DFT results

formula  symmetry  system  method  remark  result
LaCuO3  Pm-3m  -  HSE06  -  density of states within about 0.2 eV of the Fermi energy 0.175 states/eV per atom
Hf$_3$B$_2$  P4/mbm  -  MS1  -  density of states within about 0.2 eV of the Fermi energy 0.832 states/eV per atom
Pt2CuAl4  R-3m  -  BLYP  -  density of states within about 0.2 eV of the Fermi energy 0.306 states/eV per atom
CoCuLuBaO$_5$  P4mm  -  MVS  -  density of states within about 0.2 eV of the Fermi energy 0.325 states/eV per atom; spin polarization near the Fermi level -55.25 %; highest spin moment of any atom 3.025 μB
cubic perovskite BaNbO3  Pm-3m  +2% biaxial strain in the (110) plane  LDA  -  density of states within about 0.2 eV of the Fermi energy 0.260 states/eV per atom
Ag$_3$Au$_4$Pd  I4/mmm  +2.4% biaxial strain in the (001) plane, other dimensions held  v2-sregTM  -  density of states within about 0.2 eV of the Fermi energy 0.309 states/eV per atom
Ag$_3$Nb  P4/nmm  -1.5% uniaxial strain along [001], other dimensions held  LDA  -  density of states within about 0.2 eV of the Fermi energy 0.420 states/eV per atom; strain energy per atom 2.442 meV per atom; tension-positive uniaxial stress -3.289 GPa
CuO  P42/mmc  +2.25% biaxial strain in the (110) plane  optB86b-vdW  -  density of states within about 0.2 eV of the Fermi energy 0.568 states/eV per atom; mean magnitude of the group velocity on the Fermi surface 2.920 10⁵ m/s; strain energy per atom 4.446 meV per atom; mean in-plane stress (negative in compression) 2.946 GPa
Ti2Co3Ir  R-3m  +1.12% shear strain between [11-20] and [0001]  PBEsol  -  density of states within about 0.2 eV of the Fermi energy 1.373 states/eV per atom; strain energy per atom 0.587 meV per atom; shearing stress 1.327 GPa
AlPt$_2$Pd$_4$La$_2$  C2/m  -  r²SCAN+rVV10  -  density of states within about 0.2 eV of the Fermi energy 0.345 states/eV per atom
V2GaGe  P63/mmc  -  r²SCAN+SOC  doubtful  density of states within about 0.2 eV of the Fermi energy 0.835 states/eV per atom
NbTi$_2$SiGe$_5$  C2  at 2 GPa  HSE03  -  density of states within about 0.2 eV of the Fermi energy 0.272 states/eV per atom